Calculated properties

With r²SCAN, we obtain for Pt₂SrSi [P6₃/mmc] an energy of formation of -0.9 eV/atom. Calculations on TcZr₃Y₁₁NaO₂₄ [P1] with r²SCAN yield an energy of formation of -3.6 eV/atom.